AlB2-type manganese diboride, [1-100]–[0001] shear strain: +1.12% by HSE06 hybrid DFT -> calculated band gap 0.00 eV; vs measured: unstrained MnB2 (P6/mmm): band gap = 0 eV (a metal, no gap)
Al4Cu2Fe (space group R-3m, #166), R-3m ordering, 100% unlike pairs by rMS-RPBEl -> calculated band gap 0.00 eV
Cu2Ga2S5Zn (space group Cm, #8), cell parameters taken from Cu2ZnIn2S5 by DFT (PBEsol) (remark: doubtful: the gap is so narrow that the bands may be crossed or inverted) -> calculated band gap 0.06 eV
Nb3Se10V (space group Pm, #6) by HSE03 -> calculated band gap 0.21 eV
InSnCrCl6 (space group P3) by PBEsol+DMFT -> calculated band gap 1.69 eV
HfS8SnV2 (space group P2/m, #10), cell parameters taken from TiV2SnS8 by r²SCAN+D3(BJ) -> calculated band gap 0.00 eV
Ge7Si (space group Cm, #8), uniaxial strain ∥ [100]: +0.75% by DFT (PBEsol) -> calculated band gap 0.16 eV
BeMnSe2 (space group I-42d) by RS-DDH -> calculated band gap 3.44 eV
Ni3PdSc4 (space group R-3m, #166) by HSE06 hybrid DFT -> calculated band gap 0.00 eV
NbSeTa (space group P4mm, #99), P4mm ordering, 27% unlike pairs by HSE03 -> calculated band gap 0.00 eV
AuF6GaNa2 (space group C2/m, #12), ε_biax = +1% in the (100) plane by DFT (PBEsol) -> calculated band gap 2.71 eV
CeN2Na2 (space group P-3m1, #164) by r²SCANh -> calculated band gap 2.41 eV
Co2MoPtSi5 (space group Cm, #8) by HSE06 hybrid DFT (remark: doubtful) -> calculated band gap 0.40 eV
InSc3 (space group Pm-3m, #221) by HSE06 hybrid DFT -> calculated band gap 0.00 eV
Br4CdNa2 (space group Cmmm, #65), uniaxial strain ∥ [001]: -2.25% by DFT (PBEsol) -> calculated band gap 3.11 eV
BaIrNiSi2 (space group I-4m2, #119), cell parameters taken from BaPtIrSi2 by SCAN -> calculated band gap 0.00 eV
Cs3ScF6 (space group Fm-3m) by HSE06 hybrid DFT -> calculated band gap 8.38 eV
thortveitite-type indium disilicate, under 3 GPa by mBJ -> calculated band gap 5.31 eV
Ag3Cs2KO6 (space group C2/m, #12), cell parameters taken from KRb2Ag3O6 by HSE06 hybrid DFT -> calculated band gap 2.25 eV
CoGePt3Si3 (space group Pm, #6) by r2SCAN meta-GGA -> calculated band gap 0.00 eV
MoNi8V (space group P4/m, #83), uniaxial strain ∥ [100]: -0.8% by HSE06 hybrid DFT -> calculated band gap 0.00 eV
SSeZn2 (space group I-42d, #122) by HSE06 hybrid DFT -> calculated band gap 2.92 eV
Bi4HfPt4Zr2 (space group Ama2, #40) by CAM-B3LYP -> calculated band gap 3.02 eV
NSc4Si2 (space group I4/mmm, #139) by WC -> calculated band gap 0.00 eV